[TM] Cu2HgSnSe2Te2 (Fmm2): theoretical VBM–CBM gap = 0.00 eV
[r2SCAN+SOC] U₄Co₃PtSn₂ (Amm2, no. 38) (remark: doubtful): net magnetic moment μ = 0.23 μ_B/atom
[hybrid DFT (HSE06)] Cd₄ZnSe₂Te₃ (R3m, no. 160), (11-20) surface plane, 6.6 Å thick layer: theoretical min. direct gap = 2.305 eV
[hybrid DFT (HSE06)] K₂MgGeS₄ (C2, no. 5), (1 0 0) surface plane, 3.5 Å thick layer: theoretical VBM–CBM gap = 3.21 eV
[DFT (r2SCAN)] TiNiO3 (R3c) (remark: not the ground state): maximum local spin moment = 1.636 Bohr magnetons [experiment: TiNiO3 (trigonal, R-3): ordered moment = 2.2 μB (for Ni, 4.2 K)]
[rMS-RPBEl] MgNiIn (Pnma): D(E) averaged from about 0.4 eV below to about 0.4 eV above EF = 0.481 states/eV per atom
[PET-OMat-S (machine-learned potential)] IrCu (P4/nmm, no. 129), (1 0 1) surface plane, 10.1 Å thick layer: surface energy per unit area = 2.07 J m⁻²
[hybrid DFT (HSE06)] PdNi₂Sn₄ (C2/m, no. 12), (0 0 1) surface plane, 5.1 Å thick layer (remark: doubtful: it includes the strain energy of another functional's geometry): surface energy per unit area = 0.99 J m⁻²
[DFT (r2SCAN)] Zr₂AuGe₂ (P4/mbm, no. 127), Sc dopant on a Zr site, substitution level 1/12: a-axis length = 6.857 angstrom, lattice parameter c = 3.915 angstrom, average distance from the impurity site to the 6 nearest atoms = 2.833 angstrom, relative change in volume per atom = -0.022 %
[DFT (r2SCAN)] CaMg2Ir (Cmcm), (110) surface, 11.7 Å film: work function Φ = 3.55 eV
[r2SCAN+D3(BJ)] Zr2TiSe3Te3 (Cm), Bi substituting for Se (next to 3 Zr), 1 in 9: D(E) averaged from about 0.4 eV below to about 0.4 eV above EF = 0.313 states/eV per atom
[DFT (r2SCAN)] NbSn₂S₆ (R-3, no. 148), neutral Sn interstitial, supercell size: 36 atoms: D(E) averaged from about 0.4 eV below to about 0.4 eV above EF = 0.268 states/eV per atom